## CF2C(O)CHC(CF3)O on the (0001) surface of ruthenium
optB88-vdW//rev-vdW-DF2 results
remark: the same calculation in rev-vdW-DF2 missed its lab check
ΔEf [H2O(g)/CH4(g)/HF(g)/H2(g) reference]: 7.32 eV

## CH3NC on the (321) surface of molybdenum
RPBE//rev-vdW-DF2 results
remark: the same calculation in rev-vdW-DF2 missed its lab check
reaction energy to form it from the gases CH4, NH3 and H2: 2.14 eV